DFT results

Formula & Symmetry & Case & Theory & Remark & Result \\
\hline
nickel cadmium phosphide Ni$_5$CdP & #123 & - & SevenNet-l3i5 (machine-learned potential) & without LO-TO splitting & ω$_{max}$(Γ) 348 cm-1 \\
barium nickel phosphide Ba$_2$NiP$_2$ & #139 & - & r²SCAN & - & unit-cell parameter a 4.634 angstrom; c-axis length 14.88 angstrom; mass density 4.109 g cm⁻³; mean nearest-neighbour distance 2.560 angstrom; shortest P–neighbor distance in the first coordination shell 2.108 angstrom; longest P–X distance (X = first-shell neighbor) 2.108 angstrom \\
C18H12P4 & P-1 & at 3 GPa & r2SCAN+D3(BJ) & doubtful: the gap is so narrow that the bands may be inverted & directionally averaged hole effective mass (harmonic mean) 0.361 mₑ \\
Mg$_3$BeN$_2$O & #123 & - & HISS & - & volume 10 Å^3/atom \\
Co$_2$PtNi intermetallic & #51 & - & r²SCAN & doubtful: it includes the strain energy of another functional's geometry & E$_f$ -0.1 eV atom⁻¹ \\
BaHfSe3 & I4/mcm & - & HSE06 & - & calculated energy gap 1.6 eV \\
Hf$_4$B$_3$C & #221 & - & r²SCAN & doubtful: two programs disagree under PBEsol & imaginary refractive index (589 nm) 2.756 \\
ZnGaSnBi$_3$ intermetallic & #44 & - & r2SCAN+D3(BJ) & - & volume 33 Å^3/atom \\
HfZn$_7$ intermetallic & #225 & - & rMS-RPBEl & - & volume 16 Å^3/atom \\
TiW$_6$Al intermetallic & #166 & - & r²SCAN & - & bulk modulus K 259 GPa \\
CrPt$_6$Au intermetallic & #123 & ferromagnetic (001) sheets with alternating magnetization & r²SCAN & - & unit-cell parameter a 3.936 angstrom; c-axis length 7.913 angstrom; mass density 19.23 g cm⁻³; mean nearest-neighbour distance 2.742 angstrom \\
SrPt2SiGe & I4mm & - & HSE06 & - & volume 19 Å^3/atom \\
Sr2Pt3ZnSb4 & P-4m2 & - & PET-OMat-S (machine-learned potential) & - & lowest optical-branch frequency at the BZ center (negative for an imaginary mode) -57.55 cm-1 \\
ordered Ba$_{0.5}$Sr$_{0.5}$PbTe$_2$ & #10 & - & GGA-PBEsol & - & effective mass of electrons 0.19 mₑ \\
Ag4TiGeSe2Te4 & Cm & - & r²SCAN & - & E$_f$ -0.3 eV atom⁻¹ \\
calcium gallium phosphide Ca$_5$Ga$_2$P$_4$ & #64 & external pressure of 8 GPa & LDA & - & density of states within about 0.4 eV of the Fermi energy 0.212 states/eV per atom \\
TaTi4W5 & P4/mmm & - & HSE06 & - & E$_f$ 0.1 eV atom⁻¹ \\
cadmium copper sulfide CdCu$_4$S$_5$ & #82 & - & MACE-MPA-0 (machine-learned potential) & - & elastic tensor component C$_{44}$ 33.02 GPa; Poisson's ratio ν$_H$ in the Hill approximation 0.370; longitudinal wave velocity of the polycrystalline aggregate 4.636 km/s; polycrystalline shear wave velocity 2.108 km/s; Debye characteristic temperature from elastic data 263.6 K \\
PtCuPS$_2$ & #36 & - & r²SCAN & - & E$_f$ -0.6 eV atom⁻¹ \\
lithium gold aluminum selenide LiAuAl$_2$Se$_4$ & #121 & - & BLYP & - & volume 26 Å^3/atom \\
Heusler MnPd$_2$Sn & - & - & PET-OMat-S (machine-learned potential) & - & E$_f$ -0.4 eV atom⁻¹ \\
indium gallium tungsten oxide InGaWO$_6$ & #163 & ε_[0001] = -0.5%, uniaxial & B3PW91 & - & calculated minimum direct band gap 4.602 eV \\
lead zinc sulfide Pb$_2$ZnS$_3$ & #71 & - & LAK & doubtful: it includes the strain energy of another functional's geometry & E$_f$ -0.7 eV atom⁻¹ \\
Fe$_2$Co$_5$Ni intermetallic & #139 & ε_[001] = -3%, uniaxial & r²SCAN & - & density of states within about 0.2 eV of the Fermi energy 0.592 states/eV per atom; spin polarization near E$_F$ -59.36 %; max. atomic spin moment m$_s$ 2.942 μ_B; orbital moment m$_{orb}$ of the most strongly magnetic element 0.053 μ_B; elastic strain energy 3.290 meV per atom; uniaxial stress (tension positive) -2.770 GPa \\
RhCo$_2$Ni$_8$ intermetallic & #12 & ε$_{biax}$ = -2.4% in the (010) plane & GGA-PBEsol & - & density of states within about 0.4 eV of the Fermi energy 1.340 states/eV per atom; spin polarization near E$_F$ -51.80 %; max. atomic spin moment m$_s$ 1.712 μ_B; half-trace of the in-plane stress tensor (compression negative) -8.147 GPa \\
TaAlCo3Ni & R3m & - & EAM (force field) & - & volume 13 Å^3/atom \\
barium antimonide BaSb$_3$ & #14 & - & HSE06 & - & volume 37 Å^3/atom \\
tantalum cobalt silicide TaCoSi & #131 & - & r²SCAN & - & mass density 9.842 g cm⁻³; mean nearest-neighbour distance 2.450 angstrom \\
ordered MgS$_{0.2}$Se$_{0.8}$ & #71 & - & optB88-vdW & doubtful: it includes the strain energy of another functional's geometry & E$_f$ -1.4 eV atom⁻¹ \\
Y$_2$SiSe & #166 & - & GGA-PBEsol & - & Debye characteristic temperature from elastic data 334.1 K \\
Sc$_2$NbSbO$_8$ & #65 & at the lattice parameters of Sc$_2$BiSbO$_8$ & SevenNet-0 (machine-learned potential) & - & bulk modulus K 145 GPa \\
C$_{18}$H$_8$N$_4$O$_2$ & #14 & - & HSE06+D3(BJ) & doubtful: the cell isn't fully relaxed & calculated energy gap 2.7 eV \\